DFT results

Within DFT-r2SCAN, LiPtSb (P63mc) is found to have a mass per unit volume of 9.68 g/cm^3, an energy relative to competing phases of 27 meV per atom, a cohesive energy (E_coh) of 3.91 eV atom⁻¹ and a total density of states (TDOS) at EF of 0.33 per eV per atom.

O3-NaScO2 was studied in DFT-r2SCAN, where its mass per unit volume equals 3.56 g/cm^3, its energy relative to competing phases equals -195 meV per atom and its cohesive energy (E_coh) equals 5.81 eV atom⁻¹.

InSn7 (P-43m) was studied in DFT-r2SCAN, where its mass per unit volume equals 5.56 g/cm^3, its energy relative to competing phases equals 33 meV per atom, its cohesive energy (E_coh) equals 3.12 eV atom⁻¹ and its total density of states (TDOS) at EF equals 0.35 per eV per atom.

LiIrGa2 (P4/mmm) was studied in DFT-r2SCAN, where its mass per unit volume equals 10.12 g/cm^3, its cohesive energy (E_coh) equals 3.98 eV atom⁻¹ and its total density of states (TDOS) at EF equals 0.259 per eV per atom.

NaSn4 (I4/m) was studied in DFT-r2SCAN, where its mass per unit volume equals 5.84 g/cm^3, its cohesive energy (E_coh) equals 2.82 eV atom⁻¹ and its total density of states (TDOS) at EF equals 0.343 per eV per atom.

Within DFT-r2SCAN, Na2La2Sb2O (I4/mmm) is found to have a mass per unit volume of 4.62 g/cm^3, a cohesive energy (E_coh) of 4.07 eV atom⁻¹ and a total density of states (TDOS) at EF of 0.171 per eV per atom.

Within DFT-r2SCAN, YNiGe3 (Cmmm) is found to have a mass per unit volume of 6.80 g/cm^3, an energy relative to competing phases of -11 meV per atom, a cohesive energy (E_coh) of 4.69 eV atom⁻¹ and a total density of states (TDOS) at EF of 0.25 per eV per atom.

Within DFT-r2SCAN, LiSr2Fe2N3 (C2/c) is found to have a mass per unit volume of 4.56 g/cm^3, an energy relative to competing phases of -63 meV per atom and a cohesive energy (E_coh) of 4.31 eV atom⁻¹.

Sr2ScAsO6 (P-3m1) was studied in DFT-r2SCAN, where its mass per unit volume equals 5.26 g/cm^3, its energy relative to competing phases equals 81 meV per atom and its cohesive energy (E_coh) equals 5.59 eV atom⁻¹.

BeC4O4 (I-4) was studied in DFT-r2SCAN, where its mass per unit volume equals 2.10 g/cm^3, its energy relative to competing phases equals 355 meV per atom and its cohesive energy (E_coh) equals 6.09 eV atom⁻¹.

Within DFT-r2SCAN, BaAgCu3Se3 (Cmcm) is found to have a mass per unit volume of 6.47 g/cm^3, an energy relative to competing phases of 16 meV per atom and a cohesive energy (E_coh) of 3.72 eV atom⁻¹.

ScVC2 (P-6m2) was studied in DFT-r2SCAN, where its mass per unit volume equals 4.67 g/cm^3, its energy relative to competing phases equals 18 meV per atom, its cohesive energy (E_coh) equals 6.61 eV atom⁻¹ and its total density of states (TDOS) at EF equals 0.37 per eV per atom.

LiPdH (Pmm2) was studied in DFT-r2SCAN, where its mass per unit volume equals 6.39 g/cm^3 and its total density of states (TDOS) at EF equals 0.13 per eV per atom.

Within DFT-r2SCAN, Li4TcRhSi2 (P-4m2) is found to have a mass per unit volume of 4.45 g/cm^3, a cohesive energy (E_coh) of 3.89 eV atom⁻¹ and a total density of states (TDOS) at EF of 0.237 per eV per atom.

Within DFT-PBE, KLiO (P63/mmc) is found to have a mass per unit volume of 2.41 g/cm^3, an energy relative to competing phases of 87 meV per atom and a cohesive energy (E_coh) of 3.21 eV atom⁻¹.

Within DFT-r2SCAN, Chevrel LiMo6Se8 is found to have a mass per unit volume of 6.43 g/cm^3, an energy relative to competing phases of 19 meV per atom, a cohesive energy (E_coh) of 4.40 eV atom⁻¹ and a total density of states (TDOS) at EF of 0.59 per eV per atom.

LuAlTeO6 (P312) was studied in DFT-r2SCAN, where its mass per unit volume equals 6.82 g/cm^3, its energy relative to competing phases equals -7 meV per atom and its cohesive energy (E_coh) equals 5.60 eV atom⁻¹.

Li2CoO2F (P-3m1) was studied in r2SCAN+U, where its mass per unit volume equals 4.31 g/cm^3 and its energy relative to competing phases equals 1 meV per atom.

Y5Pt4 (Pnma) was studied in DFT-r2SCAN, where its mass per unit volume equals 9.79 g/cm^3, its energy relative to competing phases equals 9 meV per atom, its cohesive energy (E_coh) equals 6.04 eV atom⁻¹ and its total density of states (TDOS) at EF equals 0.71 per eV per atom.

Within DFT-r2SCAN, NbMnSi (P-62m) is found to have a mass per unit volume of 6.78 g/cm^3, an energy relative to competing phases of 11 meV per atom, a cohesive energy (E_coh) of 5.38 eV atom⁻¹ and a total density of states (TDOS) at EF of 0.56 per eV per atom.

LiAgI2 (I-42d) was studied in r2SCAN+rVV10, where its mass per unit volume equals 4.62 g/cm^3, its energy relative to competing phases equals 14 meV per atom and its cohesive energy (E_coh) equals 2.73 eV atom⁻¹.

Within r2SCAN+rVV10, Cs6Tl4Ca5Cl20 (P1) is found to have a mass per unit volume of 3.56 g/cm^3 and a cohesive energy (E_coh) of 3.76 eV atom⁻¹.

Lu3Ge2F17 (P-1) was studied in DFT-r2SCAN, where its mass per unit volume equals 5.46 g/cm^3, its energy relative to competing phases equals 43 meV per atom and its cohesive energy (E_coh) equals 5.15 eV atom⁻¹.

Within r2SCAN+rVV10, K2TeS2 (Imm2) is found to have a mass per unit volume of 3.15 g/cm^3 and a cohesive energy (E_coh) of 3.05 eV atom⁻¹.

CuMg3O4 (Pm-3m) was studied in DFT-r2SCAN, where its mass per unit volume equals 4.50 g/cm^3, its cohesive energy (E_coh) equals 4.94 eV atom⁻¹ and its total density of states (TDOS) at EF equals 0.153 per eV per atom.

Within DFT-r2SCAN, CuInHfO4 (R3m) is found to have a mass per unit volume of 6.89 g/cm^3, an energy relative to competing phases of 336 meV per atom and a cohesive energy (E_coh) of 5.49 eV atom⁻¹.

Within rev-vdW-DF2, K5Sn2Bi2H3 (P3m1) is found to have a mass per unit volume of 3.79 g/cm^3.

Pt3Sb (I4/mmm) was studied in DFT-r2SCAN, where its mass per unit volume equals 17.42 g/cm^3 and its total density of states (TDOS) at EF equals 0.14 per eV per atom.

Cd6In5 (P4/mmm) was studied in DFT-r2SCAN, where its mass per unit volume equals 7.66 g/cm^3, its cohesive energy (E_coh) equals 1.63 eV atom⁻¹ and its total density of states (TDOS) at EF equals 0.32 per eV per atom.

Within DFT-r2SCAN, YFe2SiC (Cmcm) (treated as non-magnetic) is found to have a mass per unit volume of 6.18 g/cm^3, a cohesive energy (E_coh) of 5.52 eV atom⁻¹ and a total density of states (TDOS) at EF of 0.656 per eV per atom.

NdTiGe (P4/nmm) was studied in DFT-r2SCAN, where its mass per unit volume equals 6.46 g/cm^3, its energy relative to competing phases equals 8 meV per atom and its total density of states (TDOS) at EF equals 0.73 per eV per atom.

Within DFT-r2SCAN, Mg2CdAs2 (P3m1) is found to have a mass per unit volume of 4.75 g/cm^3, an energy relative to competing phases of 33 meV per atom and a cohesive energy (E_coh) of 2.60 eV atom⁻¹.